Simulation summary

Crystal  Theory  Remark  Reaction energy (each species adsorbed separately) [eV]
dissociation of adsorbed Mo(CH3C(CH2)(CH3)N) into Mo* and CH3C(CH2)(CH3)N* on Mo(321)  r²SCAN+rVV10//rev-vdW-DF2  this method puts whole depositions too far uphill  -0.13
the reaction CF3C(O)CC(CF3)O* → CC(CF3)O* + CF3CO* on Ru(0001)  rev-vdW-DF2  not checked against measurements  -0.11